First-principles data

r2SCAN predicts that a (102)-oriented surface of tetragonal BeCd2BaO4 (space group I-42m) has an IP of 4.62 eV.
the study of doping limits (r2SCAN+rVV10, against HSE06's band edges) gives Ga5AlSb5As (space group P3m1) a p-type Fermi level limit above Ev of -1.05 eV and an n-type doping limit below the CBM of -0.37 eV.
r2SCAN predicts that tetragonal SnMgSm (space group I4/mmm) has a ρ_calc of 6.11 g/cm3, an E_hull (compound itself excluded from the hull) of -61 meV per atom and a total DOS at the Fermi energy of 0.37 per eV per atom.
HSE06 predicts that hexagonal Cu11NiCa12As12 (space group P-62m) has an E_form of -0.93 eV per atom.
PBEsol gives tetragonal Sn2Al5Ru12Zr9Cs2 (space group P-4m2) a net magnetization of 0.00 μB/atom.
r2SCANh gives CuMg23Cd7GaO32 (space group Cm) a theoretical bandgap energy of 1.17 eV.
r2SCAN predicts that the (113) surface of SrYZr8C3N7 (space group P2/m) (remark: on (113), N next to Y, H to N, Sr and Y) has an energy barrier for NH3 dissociation from the molecularly adsorbed state (r²SCAN) of 0.26 eV and an ETS for NH3 dissociation in r2SCAN of -0.56 eV.
HSE06 predicts that tetragonal Si2Te3Se (space group I-4) has a theoretical bandgap energy of 2.44 eV.
r2SCAN+rVV10 gives monoclinic SbO5As (space group C2/c) a rigidity modulus of 44 GPa and a modulus of elasticity in tension of 112 GPa.
r2SCAN gives ScB2C2 (space group Pbam) a net magnetization of 0.00 μB/atom.
r2SCAN gives the (110) surface of MnSi2 (space group Cmce) a work function of 4.94 eV.
r2SCAN gives a (01-18)-oriented surface of rhombohedral La2NS (space group R-3m) a surface energy of 0.59 J/m^2.
r2SCAN predicts that LuCoO3 perovskite (space group Pnma) has a rigidity modulus of 114 GPa and a modulus of elasticity in tension of 294 GPa.
r2SCAN+rVV10 predicts that the (0001) surface of KCu2Sb (space group P-3m1) has a work function of 2.64 eV.
r2SCAN gives orthorhombic Pd3CsSe3 (space group Fmmm) a bulk modulus of 23 GPa.
TASK gives tetragonal GaAg2BO4 (space group I-4) a theoretical offset of the lowest direct gap above the band gap from the TASK meta-GGA of 0.34 eV.
HSE06 gives Cu3PaTe4 (space group P-43m) a theoretical bandgap energy of 1.19 eV.
RPBE predicts that a (10-11)-oriented surface of rhombohedral Zn3Pd3IrLi (space group R-3m) has a ΔE_C (RPBE) of 2.38 eV.
HSE06 gives hexagonal HfMgDyK3O6 (space group P6322) a ρ_calc of 5.55 g/cm3 and an E_hull (compound itself excluded from the hull) of 37 meV per atom.
r2SCAN predicts that a (20-23)-oriented surface of hexagonal ReW3Zr2 (space group P63/mmc) has a surface energy of 3.20 J/m^2.
PBEsol gives tetragonal SnPt4 (space group P4/m) a bulk modulus of 241 GPa.
r2SCAN predicts that tetragonal CeSi2 (space group I41/amd) has a ρ_calc of 5.34 g/cm3, an E_hull (compound itself excluded from the hull) of -15 meV per atom, a cohesion energy of 5.11 eV per atom and a total DOS at the Fermi energy of 0.71 per eV per atom. Experimentally, it has a density of 5.31 g/cm³ (body-centred tetragonal).
r2SCAN gives HgUO4 (space group R-3m) an E_form of -2.25 eV per atom.
r2SCAN predicts that chalcopyrite ZnSnP2 (space group I-42d) has a rigidity modulus of 44 GPa and a modulus of elasticity in tension of 109 GPa.
r2SCAN predicts that PtSbTe (space group P213) has a ρ_calc of 10.26 g/cm3, an E_hull (compound itself excluded from the hull) of 51 meV per atom, a cohesion energy of 3.93 eV per atom and a total DOS at the Fermi energy of 0.43 per eV per atom.
r2SCAN+rVV10 gives Ba5P9 (space group Fdd2) a ρ_calc of 4.20 g/cm3, an E_hull (compound itself excluded from the hull) of 0 meV per atom, a cohesion energy of 4.13 eV per atom and a total DOS at the Fermi energy of 0.20 per eV per atom.
r2SCAN gives TmLuCl6 (space group C2/c) a ρ_calc of 3.76 g/cm3 and an E_hull (compound itself excluded from the hull) of 1 meV per atom.
r2SCAN gives a (12-32)-oriented surface of rhombohedral CsNO3 (space group R3m) (remark: perhaps lowered by a distortion) a surface energy of 0.19 J/m^2.
HSE06+D3 predicts that tetragonal GaHgBS4 (space group I-4) has a net magnetization of 0.00 μB/atom.
r2SCAN+rVV10 predicts that tetragonal CaGeAs (space group P4/nmm) has a ρ_calc of 4.34 g/cm3, an E_hull (compound itself excluded from the hull) of 105 meV per atom, a cohesion energy of 3.87 eV per atom and a total DOS at the Fermi energy of 0.26 per eV per atom.
r2SCAN predicts that orthorhombic TaTi3O3N (space group Amm2) has an E_form of -2.43 eV per atom.
PET-MAD, in a cluster expansion on structures that the potential relaxed and DFT didn't gives tetragonal HfRbON (space group P4/nmm) (pair: N O) (remark: or higher) an order–disorder transition temperature from an MLIP-based cluster expansion of 4000 K and a temperature at which the structure becomes fully disordered in a cluster expansion trained on machine-learning potential energies of 4000 K.